{"compound": "Al(CH3CH(CH2)CH3)Cl_ads → Al(CH3CH(CH2)CH3)_ads + Cl_ads on NiAl(100) (Al termination)", "method": "r2SCAN+rVV10//rev-vdW-DF2", "remark": "this method puts whole depositions too far uphill", "ΔE_rxn (species adsorbed separately) [eV]": -0.60}
{"compound": "hydrogen-terminated germanium (111) with one Ge-H bond per top-layer atom", "system": "etch step (*Ge)GeF3 + H2O(g) → *GeH + GeF3(OH)(g) (H2O breaking the last Ge-Ge back bond; once the site has reacted with 2 HF), simulation cell of 1.25 nm²", "method": "HSE06-D3(BJ)//r2SCAN+rVV10 with a ωB97M-V cluster correction", "remark": "not checked against measurements; may include the relief of strain in an etched pit", "reaction energy from separated reactants to separated products [eV]": 0.26, "final-state energy relative to the separated reactants (products still adsorbed) [eV]": -0.14, "desorption energy E_des of the volatile product [eV]": 0.40}
{"compound": "the reaction O2* → 2 O* on Ir(211) precovered with 1.8 CH2CHCH2 per nm²", "system": "1.09 nm² cell", "method": "optB88-vdW//rev-vdW-DF2", "remark": "not checked against measurements", "ΔE_rxn (species adsorbed separately) [eV]": -2.47}
{"compound": "(2×1)-reconstructed Si(001) slab with the remaining surface sites capped by Cl atoms", "system": "reaction F* + H* → HF(g) (recombinative desorption) at the two atoms of one dimer (Si-F and Si-H), in-plane supercell area of 2.36 nm²", "method": "HSE06-D3(BJ)//r2SCAN+rVV10 with a ωB97M-V cluster correction", "remark": "not checked against measurements", "ΔE_rxn (to separated products) [eV]": 3.23, "reaction energy to the bound products, pre-desorption [eV]": 2.68, "E_des of the gas-phase product [eV]": 0.55}
{"compound": "GeSe2 in the amorphous state", "system": "reaction Ge-Se + HBr → Ge-Br + H-Se of one molecule with one Ge-Se bond, one site picked for a low-lying product, d(Ge–Se) = 2.44 Å, ∠Ge–Se–Ge = 94°, attacked Ge bound to 2 Se, leaving Se to 2 Ge", "method": "rev-vdW-DF2 on r2SCAN+rVV10 geometries", "remark": "the same calculation in r2SCAN+rVV10 missed its lab check on reaction energies; a learned potential made the glass", "ΔE_rxn (vs. free molecule + empty glass, negative = favourable) [eV]": -0.20}
{"compound": "decomposition of SiH3Cl* to SiH2Cl* + H* over silicon-terminated tetragonal MoSi2(112) with preadsorbed molybdenum (19.4 atoms/nm²)", "system": "in-plane cell area 1.24 nm²", "method": "optB88-vdW//rev-vdW-DF2", "remark": "not checked against measurements; an adsorbed state may be short-lived; it may split as it lands", "ΔE_rxn (species adsorbed separately) [eV]": -2.10}
{"compound": "reaction C2H4* + O* → CH2CH* + OH* on the Rh(100) surface", "method": "rev-vdW-DF2", "remark": "not checked against measurements", "ΔE_rxn (species adsorbed separately) [eV]": -0.23}
{"compound": "reaction dmap* → CH3CHCH2N(CH3)CH3* + O* on Al/Cu-terminated θ-CuAl2(101)", "system": "dmap: 1-dimethylamino-2-propoxide", "method": "r2SCAN+rVV10//rev-vdW-DF2", "remark": "not checked against measurements", "ΔE_rxn (species adsorbed separately) [eV]": -0.81}
{"compound": "SiH4(ads) → SiH3(ads) + H(ads) on Mo(321) at a Si precoverage of 5.4 nm⁻²", "system": "in-plane cell area 1.11 nm²", "method": "rev-vdW-DF2", "remark": "not checked against measurements; an adsorbed state may be short-lived; it may split as it lands", "ΔE_rxn (species adsorbed separately) [eV]": -0.98}
{"compound": "amorphous silicon oxycarbide with 9% C and no H (modelled as Si42C10O64)", "system": "reaction Si-C + HCl → Si-Cl + H-C of one molecule with one Si-C bond, at one 1.88 Å bond picked for a low product, with the attacked Si bonded to 3 O and 1 C, and the leaving C to 4 Si at angles of 108°, 110° and 128° to the bond", "method": "r2SCAN+rVV10", "remark": "this method missed its lab check on reaction energies; the glass is a bond-switching model", "ΔE_rxn (vs. free molecule + empty glass, negative = favourable) [eV]": -1.84}
{"compound": "reaction Al(CH3)ClI* → AlClI* + CH3* on Al-terminated D0₂₃-ZrAl3(110)", "method": "rev-vdW-DF2", "remark": "this method puts whole depositions too far uphill", "ΔE_rxn (species adsorbed separately) [eV]": 0.20}
{"compound": "Hf2Si2O5N2 in the amorphous state", "system": "reaction Hf-O + H2 → Hf-H + H-O of one molecule with one Hf-O bond, at one 2.11 Å bond picked for a low product, with the attacked Hf bonded to 4 O and 2 N, and the leaving O to 3 Hf at angles of 91° and 122° to the bond", "method": "r2SCAN on r2SCAN+rVV10 geometries", "remark": "the same calculation in r2SCAN+rVV10 missed its lab check on reaction energies; a learned potential made the glass; other bonds change too; the search is unsure in glasses with a metal", "ΔE_rxn (vs. free molecule + empty glass, negative = favourable) [eV]": -0.14}